First-principles data

rhombohedral Na₂MgIn₃Te₆ (space group R-3m) / r2SCAN+rVV10 / magnetic moment: 0.00 Bohr magnetons per atom
tetragonal ordered Hf₀.₂₅Zr₀.₅Ti₀.₂₅Hg (space group P4/mmm) / PBEsol / maximum local magnetic moment: 0.83 μ_B / magnetic polarization J: 0.00 T / absolute spin polarisation at the Fermi level: 0.00 % / ferromagnetic stabilization energy relative to the lowest competing magnetic order: -27 meV per magnetic atom
hexagonal CuIn (space group P6/mmm) / r2SCAN+rVV10 / a-axis plasma energy ħω_p: 6.29 eV / ω_p,b: 6.29 eV / c-axis plasma frequency: 7.14 eV / intraband plasma frequency maximised over crystal directions: 7.14 eV
NiPtP4 (space group P21/c) / r²SCAN / ΔE_f: -0.58 eV per atom
ZnCoS2 (space group I-42d) / r2SCAN+rVV10 / ΔE_f: -0.72 eV per atom
cubic Sr₃Hg₃Sb₄ (space group I-43d) / r2SCANh / ΔE_f: -0.73 eV per atom
tetragonal GaSn₂Ge₂ (space group I-4), wavelength: 633, thickness: 10 / r2SCAN+rVV10 / minimum plasma frequency over polarization directions: 4.12 eV / principal plasma energy ratio ħω_p,mid/ħω_p,max: 0.96 / R(633 nm): 35 % / plasmonic quality factor −ε_1/ε_2 at 633 nm: 0.00 / color coordinate L*: 64 / redness (a*): 4
tetragonal CdAu₂SnS₄ (space group P-42c) / r²SCAN / incompressibility: 26 GPa
monoclinic LaY(BO₃)₂ (space group P2₁/c) / r²SCAN / shear modulus G: 43 GPa / Young's modulus: 112 GPa
orthorhombic Mg₃SnAs₂SeS (space group Pmm2), temperature: 300 / Boltzmann equation in PET-MAD, on a structure that the potential relaxed and DFT didn't / relative coherence contribution to the lattice thermal conductivity at 300 K (BTE, machine-learned potential): 0.54 % / 4-phonon scattering normalised by total scattering for heat-transporting modes at 300 K (phonon Boltzmann equation, MLFF): 8.5 % / κ-weighted median phonon MFP (MLIP, BTE, 300 K): 97.0 nm / a-axis lattice thermal conductivity at 300 K (BTE, machine-learned potential): 17.80 W m⁻¹ K⁻¹ / phononic thermal conductivity κ_ph parallel to the crystallographic b axis at 300 K from the BTE with a machine learning potential (MLP): 16.41 W m⁻¹ K⁻¹ / κ_L along c at 300 K (MLIP-BTE): 7.77 W m⁻¹ K⁻¹
BiGaO3 (space group R3c) / r2SCAN+U / magnetic moment: 0.00 Bohr magnetons per atom
orthorhombic Sr₂PbZr₃O₉ (space group Pnma) / r²SCAN / shear modulus G: 80 GPa / Young's modulus: 202 GPa
tetragonal KPbTiTaO₆ (space group P4/mmm) / r²SCAN / volume per atom: 12.5 Å3/atom
tetragonal YCoNiSi₂ (space group I-4m2), (103) facet / PBEsol / E_surf: 1.79 J/m²
KMoS (space group P63/m) / r²SCAN / Fermi velocity (RMS average): 4.39 10⁵ m/s / a-axis plasma energy ħω_p: 0.65 eV / ω_p,b: 0.65 eV / c-axis plasma frequency: 3.51 eV
BaSbF5 (space group P4/nmm) / r2SCAN+rVV10 / lowest zone-center optical phonon frequency: 83 1/cm / highest optical phonon frequency for q → 0 including the nonanalytic term: 507 1/cm / total (electronic + ionic) dielectric constant normal to the layers: 5.77